First-principles data

Calculations on Mg2FeSbO6 (space group P2_1/m) with r2SCAN+U yield a largest spin magnetic moment in an atom-centered sphere of 4.01 μ_B and an energy difference E_non-AM − EAM between the most stable non-altermagnetic and altermagnetic orders of -7.7 meV per magnetic atom.
With r2SCAN+U, we obtain for ZnCoF4 (space group P21/c) a largest spin magnetic moment in an atom-centered sphere of 2.64 μ_B and an energy difference E_non-AM − EAM between the most stable non-altermagnetic and altermagnetic orders of -0.5 meV per magnetic atom.